First-principles data

PBEsol run on Ta2V intermetallic (space group I4/mmm, tetragonal), neutral point defect v_Ta, 27-atom cell finished: density of states within about 0.4 eV of the Fermi energy = 1.377 states/eV per atom
LDA run on PdNiGe (space group Pmn21), neutral Ge-on-Pd antisite (site 1 of 2), 24-atom cell finished: density of states within about 0.4 eV of the Fermi energy = 0.437 states/eV per atom
revTPSS run on InGaNSb (space group R3m, rhombohedral), neutral point defect Ga_In, 28-atom cell finished: density of states within about 0.4 eV of the Fermi energy = 0.246 states/eV per atom
LDA+SOC run on zirconium ditelluride (ZrTe2) (space group P-3m1, trigonal), under -0.75% of biaxial strain in the (0001) plane finished: density of states within about 0.4 eV of the Fermi energy = 0.388 states/eV per atom
PBE run on LiB4Ge (space group Pmmm), neutral Li-on-Ge antisite, 24-atom cell finished: density of states within about 0.4 eV of the Fermi energy = 0.251 states/eV per atom
PBE run on Ni3PtGe2Si2 (space group Pm, monoclinic) finished: density of states within about 0.4 eV of the Fermi energy = 0.318 states/eV per atom, energy of mixing ΔE_mix (reference states: Ni2GeSi and Pt2GeSi, both in space group P21/m) = -0.257 meV atom⁻¹
GFN1-xTB (tight binding) run on titanium monoxide (TiO) (space group Pm-3m, cubic), point defect F_O, 1 in 12 finished: density of states within about 0.4 eV of the Fermi energy = 1.484 states/eV per atom
r2SCAN run on SnP3 (space group R-3m), neutral P interstitial, 32-atom cell finished: density of states within about 0.4 eV of the Fermi energy = 0.235 states/eV per atom
GFN1-xTB (tight binding) run on Ge2SiC (space group P-4m2, tetragonal), point defect P_Si, 1 in 8 finished: density of states within about 0.4 eV of the Fermi energy = 0.163 states/eV per atom
SCAN run on Sn3Si3Ge2 (space group Cm, monoclinic) finished: density of states within about 0.4 eV of the Fermi energy = 0.137 states/eV per atom, energy of mixing ΔE_mix (reference states: Sn3Ge5 and Sn3Si5, both in space group Cm) = 18.08 meV atom⁻¹
PBEsol run on strontium tantalum oxide SrTaO3 (space group R-3m, rhombohedral) finished: density of states within about 0.4 eV of the Fermi energy = 0.220 states/eV per atom
PBEsol run on palladium nickel silicide PdNiSi4 (space group R-3m, rhombohedral), neutral point defect Pd_Ni, 24-atom cell finished: density of states within about 0.4 eV of the Fermi energy = 0.312 states/eV per atom
PBEsol run on hafnium zirconium carbide Hf2ZrC3 (space group P-3m1, trigonal), neutral point defect Zr_Hf, 24-atom cell finished: density of states within about 0.4 eV of the Fermi energy = 0.148 states/eV per atom
r2SCAN run on Pt4S3Se5 (space group P3m1), P substituting for S (site 1 of 3), 1 in 9 finished: density of states within about 0.4 eV of the Fermi energy = 0.142 states/eV per atom
SCAN run on HfTi2C3 (space group P-3m1) finished: density of states within about 0.4 eV of the Fermi energy = 0.134 states/eV per atom
PBE run on CdSnPBi (space group R3m, rhombohedral), point defect In_Sn, 1 in 7 finished: density of states within about 0.4 eV of the Fermi energy = 0.155 states/eV per atom